Computed values

rev-vdW-DF2 gives the band of the Ge-O stretch of O bonded to Ge and Hf (mixed with the Hf-O stretch of O bonded to Ge and Hf; motion of the slab's own bonds; the lower in wavenumber of 2 such; one mode per cell) at the reacting site after the step O-H* + Hf(NMe2)4 → O-Hf(NMe2)3* + HNMe2 on Ge(100)-(2×1):H,OH (one of each per dimer, OH at the same end of every dimer in a row) (1.3 nm² supercell) (remark: not checked against measurements; the product may have lower forms) a per-cell infrared absorption intensity for light polarized normal to the surface of 8.7 km/mol.
ωB97M-V//ωB97X-D3(BJ) predicts that the gas-phase dissociative ionization e⁻ + Ir(EtCp)(CO) → Ir(CO) + EtCp⁺ + 2 e⁻ (remark: not checked against measurements; a ground state's spin is unsure) has a thermochemical reaction threshold ΔE(0 K) of 11.13 eV.
DLPNO-CCSD(T)/CBS//B3LYP-D4 plus ωB97M-V/SMD solvation predicts that the Si–Si cleavage step in silicon wet etching by aqueous HF2⁻ with NH4⁺ (cluster model SiH2(SiH3)-SiH3) (3 extra explicit H2O, [preassociated etchant] = 1 M, associative mechanism) (remark: this method missed its lab check) has a Gibbs free energy of activation ΔG‡ at 25 °C for the greatest climb from the reactants or any previously reached minimum of 108.9 kJ mol⁻¹ and a log10 of the per-bond transition state theory rate in s⁻¹ at 25 °C with 1 M preformed etchant complex of -6.3.
r²SCAN predicts that an O atom (bonded to 1 In and 3 Zn; 3.01 Å from the defect) at an O vacancy holding one H (charge +1; as H on metal; the missing O was bonded to 4 Zn; nearest metals Zn at 2.0 Å, Zn at 2.0 Å, Zn at 2.0 Å, Zn at 3.0 Å and Zn at 3.4 Å) in amorphous phase of In-Ga-Zn-O with 1:1:4 cation stoichiometry (remark: such values missed their lab check; a learned potential made the glass) has a ¹⁷O C_Q of 3.70 MHz and an asymmetry parameter of the nuclear quadrupole interaction of 0.37.
r²SCAN gives Cl substituting for Cu at the (101)[010] symmetric tilt grain boundary in θ-CuAl2 (1.08 solute atoms per nm²) (remark: not checked against measurements; a lower structure of the clean boundary exists) a segregation energy relative to the equivalent site in bulk CuAl2 (negative if bound), most stable site of -1.68 eV.
HISS predicts that interstitial H in amorphous Ga2O3 (180-atom sample no. 1, Fermi level at the conduction band minimum, against ½H2) (remark: a learned potential made the glass; not checked against measurements) has a formation energy of the energetically most favourable site, charge +1 of 0.06 eV, an E_form at the most stable site (q = -1, hydride only for q = -1) of -0.17 eV and a lowest formation energy over all sites for a hydroxyl next to two trapped electrons at charge -1 of -0.31 eV.
RPBE on r²SCAN geometries predicts that the recoil ejection of CuBr from the surface of surface obtained by adding 1.5 Br atoms per nm² to bare Cu(111) (kick along the outward normal to the group CuBr as a whole with ligands that it shared with its neighbours, which has 9 Cu-Cu and 2 Br-Cu bonds to the surface and whose Cu lies 2.02 Å below the highest atom, 0.66 nm² cell at 0 K) (remark: the same calculation in r2SCAN missed its lab check on differences between elements' cohesive energies) has a frozen-fragment dissociation energy for loss of neutral CuBr of 3.29 eV.
rev-vdW-DF2//r²SCAN+rVV10 gives BCl3 adsorbed on Si(111), with one CH3 on each top Si atom (coverage 0.87 per nm², intact) (remark: not checked against measurements) an E_ads (negative for stable adsorption) of -0.27 eV.
LAK ΔSCF on r²SCAN geometries gives a Hf atom (bonded to 7 O at 2.02 to 2.54 Å; 3.4 Å into the amorphous HfO2 from the electrode's outer plane) in a stack of TiN(001)–amorphous HfO2–TiN(001) junction with O added at an areal density of 5.2 nm⁻² (remark: atoms' shifts narrowly missed their lab check; one small model of the interface; the stack has a lower, rebuilt form; the shift's zero is unsure by a few tenths of an eV; the frozen core made Hf's shifts 21% too large in test molecules) an EB − ⟨EB⟩ for Hf 4f (average taken in amorphous HfO2, 3–5.5 Å from the metal) of 0.08 eV.
LAK on r²SCAN geometries predicts that an H atom (of a hydroxyl; nearest O at 1.018 and 1.67 Å; its O has Ga at 1.93 Å (which has 4 O), In at 2.25 Å (5 O), Zn at 2.27 Å (4 O)) at interstitial H (charge -1; as a hydroxyl; nearest metals Zn at 2.4 Å, Ga at 2.5 Å, In at 2.6 Å, In at 2.7 Å and Zn at 3.0 Å) in amorphous phase of InGaZnO4 (3 K/ps quench) (remark: such values missed their lab check, which had only other elements; a learned potential made the glass; it may ionize in a larger cell; metals trap two of the electrons, and in HSE06 such forms are almost never as stable as charge +1; includes a lasting rearrangement of the glass) has a ²H quadrupole coupling constant C_Q of 0.157 MHz and an asymmetry parameter of the nuclear quadrupole interaction of 0.06.
optB88-vdW on rev-vdW-DF2 geometries gives an ordered monolayer of the thiol C2H6S (R-SH → RS* + ½ H2, R = ethyl) on bare TiN(100) (4.48 molecules per nm², 2 per cell) (remark: this kind of calculation missed its lab check; such changes were mostly too negative; noisy by about 0.05 eV) a coating-induced work function change of 0.94 eV.
rev-vdW-DF2 gives the reaction Ru(Me-amd)* + H* → Ru* + HMe-amd* on Al-terminated RuAl(100) (HMe-amd: N,N'-dimethylacetamidine, Me-amd: N,N'-dimethylacetamidinate) (remark: the saddle is only one stage's, and another may be higher; a lower path, on which other bonds change too, may exist; DFT didn't follow the whole path) a ruthenium-nitrogen distance in the activated complex (bond being broken) of 2.30 Å, a forming N-H bond distance at the TS of 1.47 Å, a modulus of the imaginary harmonic frequency of the transition structure on a rigid slab of 1443 cm-1, a total net Bader charge of the adsorbed species in the TS geometry of -2.55 e and a ZPE correction to the forward barrier of -0.05 eV.